wurtzite gallium nitride, boron-nitrogen pair (B_Ga–N_i), charge +1, spin 1, about Cs symmetry by r2SCAN on HSE06 geometries -> spin population summed over all B atoms 0.05 electrons, spin population summed over all Ga atoms 0.12 electrons, spin population summed over all N atoms 1.83 electrons
bcc W(110) / 6 atomic planes of Ta-terminated anti-CdI2-type Ta2N(0001) / bcc W(110) junction, listed from the bottom up, matched at 9:8:9 surface cells, strained by up to 2.1%, close-packed rows parallel by DFT-r2SCAN (remark: an idealized interface) -> σ_Bader(W, bottom) -2.7 e/nm², Q_Bader/A of the Ta2N 5.4 e/nm², Q_Bader/A of the upper W -2.7 e/nm²
α-quartz SiO2(0001) after exchange of 4.9 O/nm² for F at a F:O ratio of 2:1, starting from the bare siloxane termination, removal of one surface atom as SiF4(g), 1.44 nm² cell by RPBE//r2SCAN+rVV10 (remark: not checked against measurements; a rebuilt layer, which a real surface needn't reach; an upper bound) -> energy cost of removal at the easiest site found, with any ligands abstracted from the surface 4.76 eV
bare TiN (100) substrate, surface N atom (bonded to 5 Ti, and to Mo of the adsorbate; level with the adsorbate-free surface's top heavy atom) beside intact adsorbed MoF6, coverage 0.86 per nm² by PBEsol ΔSCF on r2SCAN+rVV10 geometries (remark: its lab check passed, but had no case like this) -> BE(N 1s) relative to the Fermi edge with single-line experimental calibration 397.51 eV, N 1s BE shift from the substrate signal 0.08 eV